First-principles data

Compound	Space group	System	Functional	Remark	Result	measured
HfSnO4	Cmmm	-0.8% biaxial strain in the (010) plane	DFT-PBEsol	without LO-TO splitting	highest Γ-point phonon frequency 778 cm^-1	-
AlInSc2N4	#10	+2.25% [001] uniaxial strain	DFT-PBE	-	average volume per atom 11.3 Å3/atom	-
FeNa4O3	#9	-	LDA+U	-	computed energy gap 1.11 eV	-
face-centered cubic iridium	-	-	AM05	-	elastic stiffness constant C44 292.8 GPa	C44 = 256 GPa (fcc, 298 K)
Al4CuNiPt2	#38	-	DFT-PBE	-	lattice constant a 3.087 angstrom; cell parameter along the b axis 5.979 angstrom; unit-cell edge length c 11.93 angstrom; ρ 9.356 g/cc; mean distance to the closest neighbouring atom 2.575 angstrom; shortest Pt–neighbor distance in the first coordination shell 2.616 angstrom	-
Re2S3Se	#156	-	rev-vdW-DF2	-	average volume per atom 18.0 Å3/atom	-
SnGeSi2O8	#35	+0.8% (100) biaxial strain	PBEsol+D3	-	direction-averaged hole mass m_h (harmonic mean) 1.425 m_0	-
HgMgS10	#12	-	PBE+D3(BJ)	-	E_f -0.12 eV/atom	-
ScNbSn4	I422	-	DFT-PBEsol	-	ρ 7.422 g/cc; mean distance to the closest neighbouring atom 2.909 angstrom; lattice constant a 6.998 angstrom; unit-cell edge length c 5.598 angstrom; Sn-site bond length averaged over the 9 nearest neighbours 3.213 angstrom	-
Ni2Ru3Co3	#25	-	LAK	-	magnetization M 1.39 μ_B/atom	-
osmium diselenide	#58	-	DFT-PBE	-	min. optical phonon freq. at Γ (imag. as negative) 106.6 cm^-1	-
AlTa2C3	Cmcm	-	r2SCAN+rVV10	doubtful: it includes the strain energy of another functional's geometry	E_f -0.45 eV/atom	-
ScBi2FeO6	R3	+2.4% biaxial strain in the (0001) plane, other dimensions held	DFT-PBEsol	-	largest on-site spin moment 3.939 μ_B; E_strain 13.79 meV per atom; mean in-plane stress (negative in compression) 7.031 GPa	-
Al3B5C	#38	-	DFT-PBE	-	average DOS within approximately ±0.2 eV of the Fermi level 0.174 states/eV per atom	-
Tl6Co6Zr	#71	-	DFT-PBE	-	average volume per atom 17.6 Å3/atom	-
NbTiN2	#141	-	DFT-PBEsol	-	E_f -1.59 eV/atom	-
CdPb2Se3	#71	-	DFT (LDA)	doubtful: it includes the strain energy of another functional's geometry	E_f -0.45 eV/atom	-
platinum diantimonide	#205	in the unit cell of AuSb2	DFT-PBE	-	min. optical phonon freq. at Γ (imag. as negative) 64.08 cm^-1	-
DyBi2O4F	P4/mmm	-	DFT-PBE	-	spin polarisation near the Fermi level -98.86 %; largest on-site spin moment 4.831 μ_B	-
GaAlSbBi	#156	+1.5% (0001) biaxial strain	PW91	-	min. optical phonon freq. at Γ (imag. as negative) 34.80 cm^-1	-
monoclinic HfO2	P21/c	-3% biaxial strain in the (100) plane	PET-OMat-S (machine-learned potential)	-	E_strain 27.63 meV per atom; mean in-plane stress (negative in compression) -12.36 GPa	-
W2SeO9	#123	-	DFT-PBE	doubtful	average DOS within approximately ±0.4 eV of the Fermi level 0.315 states/eV per atom	-
HgCdSTe	P3m1	-	PBE+D4	-	average volume per atom 30.2 Å3/atom	-
LiAsF6	R-3	-1% uniaxial strain along [11-20]	DFT-PBEsol	-	low-frequency dielectric constant 5.7	-
Al4PAs2Sb	Aem2	-	DFT-PBEsol	-	average volume per atom 23.7 Å3/atom	-
V2ScF11	#140	-	PBE+U	-	average volume per atom 12.8 Å3/atom	-
SnSiAs2	#156	-	DFT (LDA)	-	ρ 4.969 g/cc; mean distance to the closest neighbouring atom 2.503 angstrom; lattice constant a 4.436 angstrom; unit-cell edge length c 5.818 angstrom; Sn-site bond length averaged over the 4 nearest neighbours 2.636 angstrom	-
NaGeI3	#11	-	DFT-PBE	-	electron band mass 0.45 m_0	-
TiHfSe4	#6	-	DFT-PBE	-	average volume per atom 22.3 Å3/atom	-
HfZr3O8	#15	-	DFT-PBE	-	computed energy gap 4.18 eV	-
diamond (carbon)	-	-	DFT-PBE	-	low-frequency dielectric constant 5.8	static permittivity = 5.5 (diamond, 298 K)
SnZrSrCaO6	#216	-	HSE06@PBE	-	computed energy gap 5.64 eV	-